Calculated properties

According to r2SCAN+rVV10, a freestanding (100)-oriented tetragonal Hf0.5Zr0.5O2 (P42/nmc) thin film with a thickness of 8 cation layers (indexing cell: 3.6 × 3.6 × 5.2 Å, cation order: alternating Hf/Zr planes, biaxial strain: +3%, adsorbates: none) (remark: not checked against measurements; it may have no barrier to the lower form; only metastable) has a mean d(M–O_2c) at the surface of 1.98 angstrom, an average Bader charge of 2-fold coordinated surface O of -1.24 e, a mean d(M–O_3c) at the surface of 2.14 angstrom and an average Bader charge of 3-fold coordinated surface O of -1.34 e.
At the r2SCAN+rVV10 level, a free-standing HfO2 slab (parent phase: polar orthorhombic Pca21, orientation: (111), cation layers: 5) (polar axis [001], H2O-covered surfaces (1 H2O/45 Å² each)) (remark: not checked against measurements) shows a mean M–(μ_2-O) bond distance on the face with positive bound charge of 2.06 angstrom, a mean Bader charge of 2-coordinate oxygen at the positively polarised face of -1.32 e, a mean M–(μ_3-O) bond distance on the face with positive bound charge of 2.12 angstrom, a mean Bader charge of 3-coordinate oxygen at the positively polarised face of -1.32 e, a mean M–(μ_4-O) bond distance on the face with positive bound charge of 2.16 angstrom and a mean Bader charge of 4-coordinate oxygen at the positively polarised face of -1.34 e.